Calculated properties

We ran LAK on r2SCAN geometries on an In atom (bonded to 5 O; 2.75 Å from the defect) at interstitial H (charge +1; as a hydroxyl; nearest metals In at 2.6 Å, Zn at 2.6 Å, Ga at 2.7 Å, In at 2.8 Å and Zn at 2.8 Å) in underdense amorphous InGaZnO<sub>4</sub> of density 5.24 g/cm³ (remark: such values missed their lab check, which had only other elements; a learned potential made the glass) and found that its indium-115 quadrupolar coupling C_Q is -204 MHz. We ran HSE06 on r2SCAN geometries on an In atom (bonded to 4 O; 3.86 Å from the defect) at an O vacancy (charge 0; the missing O was bonded to 1 In, 1 Ga and 1 Zn; nearest metals Ga at 1.5 Å, Zn at 1.7 Å, In at 2.4 Å, Zn at 3.2 Å and In at 3.7 Å) in non-crystalline In–Ga–Zn oxide with [In]:[Ga]:[Zn] = 5:1:6 (remark: such values missed their lab check, which had only other elements; a learned potential made the glass) and found that its indium-115 quadrupolar coupling C_Q is 306 MHz.